Calculated properties

PBEsol+SOC gives orthorhombic GdCoSi₃ (Fmm2) a magnetization M of 1.36 μB per atom. DFT (r2SCAN) gives a neutral In vacancy (next to 12 Cu, 1 In and 3 Sn) in Cu8In3Sn (Cm) (36-atom cell) a DOS within ~0.4 eV of EF of 0.282 states/eV per atom. DFT (r2SCAN) predicts that the (11-20) surface plane of rhombohedral Co₂NiAl₄ (R3m) (6.8 Å film) has a magnetization M of 0.43 μB per atom. DFT (PBEsol) predicts that a neutral Cl vacancy (next to 1 Yb) in Cs2YbCl4 (I4/mmm) (35-atom cell) has a max. displacement of host atoms of 0.106 Å. r²SCAN+SOC gives the (110) surface plane of tetragonal ZrCd (P4/nmm) (8.7 Å film) a DOS within ~0.2 eV of EF of 0.798 states/eV per atom. DFT (r2SCAN) gives a S substitutional on P in orthorhombic TaRhP (Pnma) (1 in 8) an energy of substitution of 1.40 eV. DFT (LDA) gives the (010) surface plane of monoclinic Zn₃SeTe₂ (Cc) (6.3 Å film) (remark: doubtful: it includes the strain energy of another functional's geometry) a surface formation energy of 0.46 J/m^2. DFT (PBEsol) gives Pt substituting for Cu in infinite-layer SrCuO2 (P4/mmm) (1 in 8) a DOS within ~0.4 eV of EF of 0.335 states/eV per atom.